{"compound": "amorphous InGaZnO4 of low density (4.75 g/cm³)", "system": "O atom (neighbours Ga at 1.83 Å (which has 4 O), Zn at 1.98 Å (4 O), In at 2.18 Å (3 O); 3.72 Å from the defect) at an O vacancy (charge 0; the missing O was bonded to 3 In; nearest metals In at 1.9 Å, In at 2.0 Å, In at 3.0 Å, Zn at 3.3 Å and In at 3.6 Å)", "method": "HSE06 on r²SCAN geometries", "remark": "such values missed their lab check; a learned potential made the glass", "C_Q(¹⁷O) [MHz]": 5.70, "EFG asymmetry parameter η": 0.40}